Computed values

With LDA, we obtain for polar o-HfO2 with 6.25% of the cations replaced by Sr and 3.12% of the O sites left vacant as compensation (stress-free, one Hf30Sr2O62 SQS, homogeneous ferroelectric reversal, oxygen shifting across the cation planes via the Pbcm phase) (remark: not checked against measurements) a polarisation switching barrier of 142.0 meV per formula unit, an energy offset of the reversed-polarization state from the starting state, without dopant migration of -0.1 meV per formula unit and a P_s = ΔP/2 along the c axis of 63.0 μC/cm2.
Calculations on polar orthorhombic (Pca21) ZrO2 with Y on 6.25% of the cation sites and Ta on 6.25% of the cation sites ((001) film at 0% biaxial strain, one quasi-random Zr28Y2Ta2O64 cell, uniform polarization reversal with the polar and spacer layers swapping roles) with HSE06 on r2SCAN+rVV10 geometries (remark: not checked against measurements) yield a polarisation switching barrier of 34.6 meV per formula unit.
Calculations on polar o-Hf0.5Zr0.5O2 with 6.25% of the cations replaced by Gd and 1.56% of the O sites left vacant as compensation (stress-free, one Hf15Zr15Gd2O63 SQS, homogeneous ferroelectric reversal, oxygen shifting across the cation planes via the Pbcm phase) with r2SCAN+rVV10 (remark: not checked against measurements) yield a polarisation switching barrier of 142.4 meV per formula unit, an energy offset of the reversed-polarization state from the starting state, without dopant migration of 4.0 meV per formula unit and a P_s = ΔP/2 along the c axis of 66.0 μC/cm2.
Calculations on polar orthorhombic (Pca21) HfO2 with Ca on 3.12% of the cation sites, compensating vacancies on 1.56% of the O sites and uncompensated vacancies on 1.56% of the O sites (stress-free, one quasi-random Hf31CaO62 cell, uniform polarization reversal with the polar and spacer layers swapping roles) with r2SCAN+rVV10 (remark: not checked against measurements) yield a polarisation switching barrier of 71.8 meV per formula unit, an energy offset of the reversed-polarization state from the starting state, without dopant migration of 22.5 meV per formula unit and a P_s = ΔP/2 along the c axis of 51.1 μC/cm2.
With r2SCAN+rVV10, we obtain for polar orthorhombic (Pca21) ZrO2 with Ca on 9.38% of the cation sites and compensating vacancies on 4.69% of the O sites (stress-free, one quasi-random Zr29Ca3O61 cell, uniform polarization reversal with oxygen crossing the cation planes, through Pbcm) (remark: not checked against measurements; the polar phase is strongly distorted; includes an atom's hop to another site) a polarisation switching barrier of 175.8 meV per formula unit, an energy offset of the reversed-polarization state from the starting state, without dopant migration of 10.4 meV per formula unit and a P_s = ΔP/2 along the c axis of 72.3 μC/cm2.
Calculations on polar orthorhombic (Pca21) ZrO2 with Ce on 12.5% of the cation sites, with the dopants filling adjacent cation planes in turn, normal to the polar phase's c axis (stress-free, Zr28Ce4O64 cell, lowest unconstrained path found for polarization reversal in 32 formula units) with LDA (remark: not checked against measurements; its saddle is one of uniform reversal) yield a polarisation switching barrier of 8.7 meV per formula unit.
Calculations on wurtzite AlN with Zn on 8.33% of the cation sites and Si on 8.33% of the cation sites ((0001) film at -1% biaxial strain, one quasi-random Al40Zn4Si4N48 cell, uniform polarization reversal through the layered hexagonal structure) with PBEsol (remark: not checked against measurements) yield a polarisation switching barrier of 490.4 meV per formula unit, an energy offset of the reversed-polarization state from the starting state, without dopant migration of 0.6 meV per formula unit and a P_s = ΔP/2 along the c axis of 140.4 μC/cm2.
With r2SCAN+rVV10, we obtain for HfO2 (Pca2₁) doped with Si at 6.25% of the cation sublattice (zero stress, single Hf30Si2O64 SQS, homogeneous polarization switching via the tetragonal phase) (remark: not checked against measurements; the tetragonal structure is distorted) a polarisation switching barrier of 33.0 meV per formula unit, an energy offset of the reversed-polarization state from the starting state, without dopant migration of 6.3 meV per formula unit and a P_s = ΔP/2 along the c axis of 42.6 μC/cm2.
With HSE06 on r2SCAN+rVV10 geometries, we obtain for polar o-Hf0.5Zr0.5O2 with 3.12% of the cations replaced by Mg and 1.56% of the O sites left vacant as compensation (uniform switching through the tetragonal structure, (111) film, ε_biax = +1%, one quasirandom Zr16Hf15MgO63 cell) (remark: not checked against measurements; the tetragonal structure is distorted) a polarisation switching barrier of 42.4 meV per formula unit.
With PBEsol, we obtain for Lu,Ta-codoped polar orthorhombic Hf0.5Zr0.5O2 (Pca2₁) with 3.12% Lu and 3.12% Ta on the cation sites (σ = 0, Hf15Zr15LuTaO64 SQS (one configuration), lowest path found for P reversal of 32 f.u., no constraint on the path) (remark: not checked against measurements) a polarisation switching barrier of 51.9 meV per formula unit.
With PBEsol, we obtain for La-substituted wurtzite GaN (8.33% cation-site substitution) ((0001) film, +2% biaxial strain, Ga44La4N48 SQS cell, homogeneous polarization switching via the h-BN-like structure) (remark: not checked against measurements) a polarisation switching barrier of 405.9 meV per formula unit, an energy offset of the reversed-polarization state from the starting state, without dopant migration of 1.2 meV per formula unit and a P_s = ΔP/2 along the c axis of 118.2 μC/cm2.
Calculations on polar orthorhombic (Pca21) ZrO2 with Si on 3.12% of the cation sites and uncompensated vacancies on 3.12% of the O sites (stress-free, one quasi-random Zr31SiO62 cell, uniform polarization reversal with oxygen crossing the cation planes, through Pbcm) with r2SCAN (remark: not checked against measurements) yield a polarisation switching barrier of 141.8 meV per formula unit, an energy offset of the reversed-polarization state from the starting state, without dopant migration of 14.4 meV per formula unit and a P_s = ΔP/2 along the c axis of 72.1 μC/cm2.
With LDA, we obtain for polar orthorhombic (Pca21) ZrO2 with Bi on 18.8% of the cation sites and compensating vacancies on 4.69% of the O sites (stress-free, one quasi-random Zr26Bi6O61 cell, uniform polarization reversal with oxygen crossing the cation planes, through Pbcm) (remark: not checked against measurements; a more distorted form of the stress-free polar phase is lower) a polarisation switching barrier of 142.7 meV per formula unit, an energy offset of the reversed-polarization state from the starting state, without dopant migration of 41.0 meV per formula unit and a P_s = ΔP/2 along the c axis of 67.2 μC/cm2.
With HSE06 on r2SCAN+rVV10 geometries, we obtain for HfO2, polar orthorhombic Pca21 structure, O sublattice 1.56% vacant with no charge compensation (no applied stress, Hf32O63 supercell, polarization reversed uniformly by way of the tetragonal phase) (remark: not checked against measurements) a polarisation switching barrier of 77.2 meV per formula unit.
With r2SCAN, we obtain for polar orthorhombic (Pca21) Hf0.5Zr0.5O2 with Al on 6.25% of the cation sites and compensating vacancies on 1.56% of the O sites (stress-free, one quasi-random Hf15Zr15Al2O63 cell, uniform polarization reversal with oxygen crossing the cation planes, through Pbcm) (remark: not checked against measurements) a polarisation switching barrier of 154.7 meV per formula unit, an energy offset of the reversed-polarization state from the starting state, without dopant migration of 12.2 meV per formula unit and a P_s = ΔP/2 along the c axis of 74.4 μC/cm2.
Calculations on B-substituted wurtzite AlN (4.17% cation-site substitution) ((0001) thin film, 0% epitaxial strain, one Al46B2N48 SQS supercell, lowest unconstrained path found for ferroelectric switching of 48 f.u.) with PBEsol (remark: not checked against measurements) yield a polarisation switching barrier of 85.3 meV per formula unit.
With r2SCAN, we obtain for zinc- and hafnium-codoped wurtzite AlN, with 4.17% and 4.17% of cation sites occupied, respectively (σ = 0, Al44Zn2Hf2N48 SQS (one configuration), lowest path found for P reversal of 48 f.u., no constraint on the path) (remark: not checked against measurements) a polarisation switching barrier of 81.0 meV per formula unit.
With r2SCAN, we obtain for Y-substituted wurtzite Al0.75Sc0.25N (8.33% cation-site substitution) ((0001) thin film, -3% epitaxial strain, one Al32Sc12Y4N48 SQS supercell, lowest unconstrained path found for ferroelectric switching of 48 f.u.) (remark: not checked against measurements) a polarisation switching barrier of 65.9 meV per formula unit.
Calculations on polar orthorhombic (Pca21) ZrO2 with Dy on 6.25% of the cation sites and compensating vacancies on 1.56% of the O sites (stress-free, one quasi-random Zr30Dy2O63 cell, uniform polarization reversal through the tetragonal structure) with LDA (remark: not checked against measurements) yield a polarisation switching barrier of 26.8 meV per formula unit, an energy offset of the reversed-polarization state from the starting state, without dopant migration of 13.8 meV per formula unit and a P_s = ΔP/2 along the c axis of 50.3 μC/cm2.
Calculations on polar o-ZrO2 with 6.25% of the cations replaced by Gd and 1.56% of the O sites left vacant as compensation (σ = 0, Zr30Gd2O63 SQS (one configuration), lowest path found for P reversal of 32 f.u., no constraint on the path) with PBEsol (remark: not checked against measurements) yield a polarisation switching barrier of 16.1 meV per formula unit.
Calculations on La-substituted wurtzite Al0.75Sc0.25N (16.7% cation-site substitution) ((0001) film, 0% biaxial strain, Al28Sc12La8N48 SQS cell, homogeneous polarization switching via the h-BN-like structure) with r2SCAN+rVV10 (remark: not checked against measurements) yield a polarisation switching barrier of 307.1 meV per formula unit, an energy offset of the reversed-polarization state from the starting state, without dopant migration of -7.7 meV per formula unit and a P_s = ΔP/2 along the c axis of 104.1 μC/cm2.
With PBEsol, we obtain for polar o-Hf0.5Zr0.5O2 with 6.25% of the cations replaced by Ga and 1.56% of the O sites left vacant as compensation (ε = 0% (biaxial), (111) film, Hf15Zr15Ga2O63 SQS supercell, uniform P reversal, oxygen moving across the cation planes via a Pbcm structure) (remark: not checked against measurements) a polarisation switching barrier of 141.6 meV per formula unit, an energy offset of the reversed-polarization state from the starting state, without dopant migration of 6.5 meV per formula unit and a P_s = ΔP/2 along the c axis of 70.5 μC/cm2.
Calculations on polar o-ZrO2 with 3.12% of the cations replaced by Mg and 1.56% of the O sites left vacant as compensation ((111) thin film, +2% epitaxial strain, one Zr31MgO63 SQS supercell, lowest unconstrained path found for ferroelectric switching of 32 f.u.) with r2SCAN+rVV10 (remark: not checked against measurements) yield a polarisation switching barrier of 13.9 meV per formula unit.
Calculations on wurtzite ZnO with Cd on 4.17% of the cation sites (stress-free, one quasi-random Zn46Cd2O48 cell, uniform polarization reversal through the layered hexagonal structure) with LDA (remark: not checked against measurements) yield a polarisation switching barrier of 123.3 meV per formula unit, an energy offset of the reversed-polarization state from the starting state, without dopant migration of 0.0 meV per formula unit and a P_s = ΔP/2 along the c axis of 87.4 μC/cm2.